Simulation summary

gas-phase protolysis Rh(hfac)(CO)2 + CH3CH(CH3)OH → Rh(CH3CH(CH3)O)(CO)2 + Hhfac, Hhfac: hexafluoroacetylacetone (enol), hfac: hexafluoroacetylacetonate / transition-state theory with Eckart tunneling on ωB97M-V//ωB97X-D3(BJ) (remark: this method missed its lab check on rates; a lower saddle may exist) / log10(k∞/k_coll) at 100 °C: -24.6 / log10(k∞/k_coll) at 200 °C: -20.8 / log10(k∞/k_coll) at 300 °C: -18.2 / log10(k∞/k_coll) at 400 °C: -16.5
gas-phase formation of HfH4 and SiH3OCH3 from HfH3(CH3O) and SiH4 via ligand exchange / transition-state theory with Eckart tunneling on ωB97M-V//ωB97X-D3(BJ) (remark: not checked against measurements; in ωB97M-V at 300 °C it's limited by the products' separation, so only an upper bound) / log10(k∞/k_coll) at 100 °C: -19.3 / log10(k∞/k_coll) at 200 °C: -15.2 / log10(k∞/k_coll) at 300 °C: -12.5 / log10(k∞/k_coll) at 400 °C: -10.6
WOCl4(g) + HN(CH3)2(g) → WO(N(CH3)2)Cl3(g) + HCl(g) / transition-state theory with Eckart tunneling on ωB97M-V//ωB97X-D3(BJ) (remark: this method missed its lab check on rates) / log10(k∞/k_coll) at 100 °C: -9.3 / log10(k∞/k_coll) at 200 °C: -8.5 / log10(k∞/k_coll) at 300 °C: -7.9 / log10(k∞/k_coll) at 400 °C: -7.5
oxidative addition Ru(CH2CHCH2)2(g) + CH3CH2I(g) → Ru(CH2CHCH2)2(C2H5)I(g) / transition-state theory with Eckart tunneling on ωB97M-V//ωB97X-D3(BJ) (remark: this method missed its lab check on rates; part of the path wasn't followed, so the barrier may be higher; overstated, as the saddle lies below the reactants; may be far slower at low pressure; backside and radical paths weren't searched) / log10(k∞/k_coll) at 100 °C: -1.3 / log10(k∞/k_coll) at 200 °C: -2.4 / log10(k∞/k_coll) at 300 °C: -3.1 / log10(k∞/k_coll) at 400 °C: -3.6
the gas-phase ligand exchange Ta(N(CH3)2)5 + SiH2Cl2 → TaH(N(CH3)2)4 + SiHCl2N(CH3)2 / transition-state theory with Eckart tunneling on ωB97M-V//ωB97X-D3(BJ) (remark: not checked against measurements; overstated, as the saddle lies below the reactants) / log10(k∞/k_coll) at 100 °C: -9.2 / log10(k∞/k_coll) at 200 °C: -9.0 / log10(k∞/k_coll) at 300 °C: -8.9 / log10(k∞/k_coll) at 400 °C: -8.8
protonolysis reaction In(CH3)3 + CH3C(O)OH → In(CH3C(O)O)(CH3)2 + CH4 in the gas phase / transition-state theory with Eckart tunneling on ωB97M-V//ωB97X-D3(BJ) (remark: this method missed its lab check on rates; overstated, as the saddle lies below the reactants) / log10(k∞/k_coll) at 100 °C: -2.3 / log10(k∞/k_coll) at 200 °C: -3.1 / log10(k∞/k_coll) at 300 °C: -3.5 / log10(k∞/k_coll) at 400 °C: -3.8
the gas-phase ligand exchange WH2Br3 + AlH3 → WH3Br2 + AlH2Br / transition-state theory with Eckart tunneling on ωB97M-V//ωB97X-D3(BJ) (remark: not checked against measurements; in ωB97M-V at 300 °C it's limited by collisions, so only an upper bound; overstated, as the saddle lies below the reactants; the pair may be trapped as a complex; strong spin-orbit coupling is left out) / log10(k∞/k_coll) at 100 °C: 0.0 / log10(k∞/k_coll) at 200 °C: 0.0 / log10(k∞/k_coll) at 300 °C: 0.0 / log10(k∞/k_coll) at 400 °C: 0.0
gas-phase conversion of TaF4I to TaF3I2 via protonolysis by HI with release of HF / transition-state theory with Eckart tunneling on ωB97M-V//ωB97X-D3(BJ) (remark: this method missed its lab check on rates) / log10(k∞/k_coll) at 100 °C: -10.1 / log10(k∞/k_coll) at 200 °C: -8.9 / log10(k∞/k_coll) at 300 °C: -8.0 / log10(k∞/k_coll) at 400 °C: -7.4
gas-phase formation of InBrCl2 and BBr2Cl from InCl3 and BBr3 via ligand exchange / transition-state theory with Eckart tunneling on ωB97M-V//ωB97X-D3(BJ) (remark: not checked against measurements; overstated, as the saddle lies below the reactants) / log10(k∞/k_coll) at 100 °C: -2.2 / log10(k∞/k_coll) at 200 °C: -2.9 / log10(k∞/k_coll) at 300 °C: -3.3 / log10(k∞/k_coll) at 400 °C: -3.6
gas-phase protolysis MoH2(EtCp)2 + HCOOH → MoH(EtCp)2(HCOO) + H2 / transition-state theory with Eckart tunneling on ωB97M-V//ωB97X-D3(BJ) (remark: this method missed its lab check on rates) / log10(k∞/k_coll) at 100 °C: -24.3 / log10(k∞/k_coll) at 200 °C: -20.3 / log10(k∞/k_coll) at 300 °C: -17.7 / log10(k∞/k_coll) at 400 °C: -15.8
gas-phase conversion of Al(C2H5)3 to Al(CH3CH2O)(C2H5)2 via protonolysis by CH3CH2OH with release of C2H6 / transition-state theory with Eckart tunneling on ωB97M-V//ωB97X-D3(BJ) (remark: this method missed its lab check on rates; overstated, as the saddle lies below the reactants) / log10(k∞/k_coll) at 100 °C: -2.7 / log10(k∞/k_coll) at 200 °C: -3.4 / log10(k∞/k_coll) at 300 °C: -3.8 / log10(k∞/k_coll) at 400 °C: -4.1
oxidative addition Co(CH2CHCH2)(CO)2(g) + HI(g) → CoH(CH2CHCH2)I(CO)2(g) / transition-state theory with Eckart tunneling on ωB97M-V//ωB97X-D3(BJ) (remark: this method missed its lab check on rates; overstated, as the saddle lies below the reactants; may be far slower at low pressure) / log10(k∞/k_coll) at 100 °C: -3.8 / log10(k∞/k_coll) at 200 °C: -3.9 / log10(k∞/k_coll) at 300 °C: -4.0 / log10(k∞/k_coll) at 400 °C: -4.1
gas-phase reaction MoOCl4 + Si(OCH3)(OSiH3)3 → Mo(OSi(OSiH3)3)(CH3O)Cl4, second reactant: a molecular model of a methoxy group; surface modeled: silica / transition-state theory with Eckart tunneling on ωB97M-V//ωB97X-D3(BJ) (ωB97X-V for some structures) (remark: not checked against measurements) / log10(k∞/k_coll) at 100 °C: -17.8 / log10(k∞/k_coll) at 200 °C: -15.7 / log10(k∞/k_coll) at 300 °C: -14.3 / log10(k∞/k_coll) at 400 °C: -13.3
vapor-phase conversion of Si(CH3)4 and NH2 into Si(CH2)(CH3)3 and NH3 by an abstraction mechanism / transition-state theory with Eckart tunneling on ωB97M-V//ωB97X-D3(BJ) / log10(k∞/k_coll) at 100 °C: -7.1 / log10(k∞/k_coll) at 200 °C: -6.5 / log10(k∞/k_coll) at 300 °C: -6.0 / log10(k∞/k_coll) at 400 °C: -5.6
gas-phase ligand exchange Ni(EtCp)2 + Al(CH3)3 → Ni(EtCp)(CH3) + Al(EtCp)(CH3)2 / transition-state theory with Eckart tunneling on ωB97M-V//ωB97X-D3(BJ) (remark: not checked against measurements) / log10(k∞/k_coll) at 100 °C: -14.0 / log10(k∞/k_coll) at 200 °C: -10.9 / log10(k∞/k_coll) at 300 °C: -9.6 / log10(k∞/k_coll) at 400 °C: -9.1
gas-phase conversion of TaBr3Cl2 to TaBr2Cl3 via protonolysis by HCl with release of HBr / transition-state theory with Eckart tunneling on ωB97M-V//ωB97X-D3(BJ) (remark: this method missed its lab check on rates) / log10(k∞/k_coll) at 100 °C: -6.7 / log10(k∞/k_coll) at 200 °C: -6.1 / log10(k∞/k_coll) at 300 °C: -5.7 / log10(k∞/k_coll) at 400 °C: -5.4
gas-phase formation of TaH3Cl2 and SiH3Cl from TaH2Cl3 and SiH4 via ligand exchange / transition-state theory with Eckart tunneling on ωB97M-V//ωB97X-D3(BJ) (remark: not checked against measurements) / log10(k∞/k_coll) at 100 °C: -15.1 / log10(k∞/k_coll) at 200 °C: -12.8 / log10(k∞/k_coll) at 300 °C: -11.3 / log10(k∞/k_coll) at 400 °C: -10.2
the gas-phase oxidative addition Ir(Me-amd)(CO)2 + CH3CH2I → Ir(Me-amd)(C2H5)I(CO)2, Me-amd: N,N'-dimethylacetamidinate / transition-state theory with Eckart tunneling on ωB97M-V//ωB97X-D3(BJ) (remark: this method missed its lab check on rates; may be far slower at low pressure; backside and radical paths weren't searched) / log10(k∞/k_coll) at 100 °C: -29.2 / log10(k∞/k_coll) at 200 °C: -24.3 / log10(k∞/k_coll) at 300 °C: -21.1 / log10(k∞/k_coll) at 400 °C: -18.8
gas-phase conversion of TiBr4 to Ti(CH3CH2O)Br3 via protonolysis by CH3CH2OH with release of HBr / transition-state theory with Eckart tunneling on ωB97M-V//ωB97X-D3(BJ) (remark: this method missed its lab check on rates) / log10(k∞/k_coll) at 100 °C: -7.1 / log10(k∞/k_coll) at 200 °C: -6.7 / log10(k∞/k_coll) at 300 °C: -6.4 / log10(k∞/k_coll) at 400 °C: -6.1